DFT results

HSE06 gives Tl3Zn2F7 in #139 a calculated E_g (direct) of 4.83 eV, a calculated electronic band gap E_g with SOC included of 4.63 eV and a calculated min. direct gap (incl. SOC) of 4.64 eV.
r²SCAN gives SrHo2O4 in #62 a number of electrons in occupied 5d states per Ho atom of 1.3, an occupied Ho 5d band center relative to the valence band maximum of -2.06 eV, a number of electrons in occupied 2p states per O atom of 5.0 and an occupied O 2p band center relative to the valence band maximum of -1.44 eV.
HSE06 gives Sr2GaMoO6 in #14 a calculated E_gap of 1.5 eV.
r2SCAN+rVV10 predicts that Cs5NbO4F2 in #38 has a ΔH_f of -2.6 eV per atom.